Computed values

- HfO<sub>2</sub>, O recoil, monoclinic baddeleyite structure, axes a < b < c, β = 99°, bonded to 3 Hf, 192-atom cell at 0 K, kicked about 3° off the line of one of its bonds, towards that neighbour, 3° from pointing at a bonded neighbour, 68° from the c axis, on a line that passes 0.1 Å from the Hf atom 2.0 Å ahead, one trajectory after a recoil of 35.7 eV: r2SCAN molecular dynamics (remark: the pseudopotentials are a few % off in the closest collision) distance of the struck atom from its site (at 2.71 fs) 0.55 Å, distance of the struck atom from its site (at 3.82 fs) 0.74 Å, distance of the struck atom from its site (at 5.66 fs) 0.89 Å, distance of the struck atom from its site (at 8.57 fs) 0.63 Å, distance of the struck atom from its site (at 12.55 fs) 0.28 Å, distance of the struck atom from its site (at 18.55 fs) 1.06 Å
- Al2O3, recoiling O atom, corundum structure, bonded to 4 Al, 190-atom cell at 0 K, kicked along [-0.77 -0.23 1 0.05], 53° from pointing at a bonded neighbour, on a line that passes 0.6 Å from the O atom 2.5 Å ahead, one trajectory after a recoil of 24.8 eV: r2SCAN molecular dynamics distance of the struck atom from its site (at 27.83 fs) 2.51 Å, distance of the struck atom from its site (at 42.07 fs) 2.93 Å, distance of the struck atom from its site (at 63.65 fs) 2.91 Å, distance of the struck atom from its site (at 92.97 fs) 2.67 Å, distance of the struck atom from its site (at 139.11 fs) 2.29 Å, distance of the struck atom from its site (at 210.23 fs) 2.48 Å
- AlN (P6<sub>3</sub>mc), N recoil, B4 (wurtzite) structure, knock-on atom with 4 bonds to Al, 192-atom box at 0 K, impulse tilted about 3° from one bond and directed towards its other end, 3° from aiming at a first neighbour, at 71° to the c axis, Al atom at forward distance 1.9 Å and lateral offset 0.1 Å, one simulation with 39.1 eV initial kinetic energy: r2SCAN molecular dynamics distance of the struck atom from its site (at 2.42 fs) 0.55 Å, distance of the struck atom from its site (at 3.41 fs) 0.74 Å, distance of the struck atom from its site (at 5.69 fs) 0.95 Å, distance of the struck atom from its site (at 7.99 fs) 0.84 Å, distance of the struck atom from its site (at 12.07 fs) 0.50 Å, distance of the struck atom from its site (at 17.24 fs) 0.33 Å
- ordered Si<sub>0.5</sub>Ge<sub>0.5</sub> (F-43m), Si recoil, 22.6 eV PKA bonded to 4 Ge, 144-atom supercell, 0 K, recoil along [1 1 0.17], 28° from the direction to a bonded neighbor, impact parameter 0.5 Å relative to the Si atom 3.9 Å ahead, single trajectory: r2SCAN molecular dynamics distance of the struck atom from its site (at 37.47 fs) 3.02 Å, distance of the struck atom from its site (at 55.13 fs) 4.06 Å, distance of the struck atom from its site (at 82.22 fs) 5.35 Å, distance of the struck atom from its site (at 123.35 fs) 4.87 Å, distance of the struck atom from its site (at 187 fs) 5.04 Å, distance of the struck atom from its site (at 277.47 fs) 4.92 Å